Computed values

| compound | symmetry | system | method | result |
|---|---|---|---|---|
| WS₂ | - | tungsten recoil atom, 2H polytype, 6-fold S-coordinated, 150-atom supercell at 0 K, r2SCAN+rVV10 lattice constants, recoil along [-1 0.5 0.5 0.29], 24° from the nearest bond direction, impact parameter 1.0 Å to the S atom 2.2 Å ahead, single trajectory at a 20.6 eV recoil | r2SCAN molecular dynamics | time of maximum potential energy 130.9 fs; PKA displacement magnitude Δr at maximum E_pot 2.86 angstrom; S–S distance of closest approach in the simulation cell 2.26 angstrom; closest approach between any sulfur atom and any tungsten atom in the cell 1.79 angstrom; W–W distance of closest approach in the simulation cell 2.27 angstrom |
| GaN | P63mc | recoiling N atom, wurtzite structure, bonded to 4 Ga, 192-atom cell at 0 K, kicked about 3° off the line of one of its bonds, away from that neighbour, 68° from pointing at a bonded neighbour, 107° from the c axis, on a line that passes 1.4 Å from the N atom 4.3 Å ahead, one trajectory after a recoil of 17.2 eV | r2SCAN molecular dynamics | time of maximum potential energy 64.4 fs; PKA displacement magnitude Δr at maximum E_pot 4.49 angstrom; Ga–Ga distance of closest approach in the simulation cell 2.79 angstrom; closest approach between any gallium atom and any nitrogen atom in the cell 1.63 angstrom; N–N distance of closest approach in the simulation cell 1.19 angstrom |
| Si₂N₂O | - | silicon recoil atom, sinoite-type, c < b < a setting, N_3O_1 site, 200-atom supercell, 0 K, PKA direction ~3° from [001], 12° from a nearest-neighbour bond direction, impact parameter 0.2 Å to the Si atom 4.8 Å ahead, one run with a 22.6 eV PKA | r2SCAN molecular dynamics | time of maximum potential energy 46.7 fs; PKA displacement magnitude Δr at maximum E_pot 0.76 angstrom; N–N distance of closest approach in the simulation cell 1.47 angstrom; closest approach between any nitrogen atom and any oxygen atom in the cell 2.44 angstrom; closest approach between any nitrogen atom and any silicon atom in the cell 1.25 angstrom; O–O distance of closest approach in the simulation cell 2.84 angstrom |
| GaInAs₂ | - | arsenic recoil atom, CuAu-type ordered zinc blende, 2 Ga + 2 In nearest neighbours, 144-atom supercell, 0 K, PKA along [-1 0.25 0.08], 41° from the nearest bond, impact parameter 1.6 Å to the Ga atom 1.9 Å ahead along the path, single trajectory at E_PKA = 17.2 eV | r2SCAN molecular dynamics | time of maximum potential energy 211.5 fs; PKA displacement magnitude Δr at maximum E_pot 4.63 angstrom; As–As distance of closest approach in the simulation cell 2.09 angstrom; closest approach between any arsenic atom and any gallium atom in the cell 1.90 angstrom; closest approach between any arsenic atom and any indium atom in the cell 2.07 angstrom; Ga–Ga distance of closest approach in the simulation cell 2.86 angstrom |
| InP | F-43m | indium recoil atom, primary knock-on atom with 4 bonds to P, given 17.2 eV of kinetic energy along [-1 -0.72 0.65], 11° from head-on with a bonded neighbor, aimed 0.5 Å wide of the P atom 2.5 Å ahead, one 144-atom simulation at 0 K | r2SCAN molecular dynamics | time of maximum potential energy 219.8 fs; PKA displacement magnitude Δr at maximum E_pot 3.71 angstrom; In–In distance of closest approach in the simulation cell 2.37 angstrom; closest approach between any indium atom and any phosphorus atom in the cell 1.90 angstrom; P–P distance of closest approach in the simulation cell 1.90 angstrom |